First-principles data

When monoclinic Au2CsK2P2Rb [Pm] is calculated with PET-MAD-S 1.6 (machine-learned potential), the lowest zone-center optical phonon frequency (negative if imaginary) is 43.13 cm^-1.